First-principles data

r²SCAN+rVV10 gives As in an interstitial position (As_i) in Te-I a distance from the As atom to its nearest neighbour, Te (charge +3) of 2.62 Å, a distance from the As atom to its nearest neighbour, Te (charge +1) of 2.55 Å, a distance from the As atom to its nearest neighbour, Te (charge 0) of 2.55 Å and a distance from the As atom to its nearest neighbour, Te (charge -1) of 2.55 Å. DD-RSH-CAM predicts that As at the Mo position (AsMo) in α-MoTe2 has a distance from the As atom to its nearest neighbour, Te (charge -2) of 2.71 Å and a displacement of the As atom from the lattice site (charge -2) of 0.85 Å. DD-RSH-CAM predicts that As at the Sb position (AsSb) in rhombohedral Sb2Te3 has a distance from the As atom to its nearest neighbour, Te (charge 0) of 2.78 Å and a displacement of the As atom from the lattice site (charge 0) of 0.03 Å. HSE06 gives As at the Bi position (AsBi) in α-Bi2Te3 a distance from the As atom to its nearest neighbour, Te (charge 0) of 2.73 Å and a displacement of the As atom from the lattice site (charge 0) of 0.06 Å.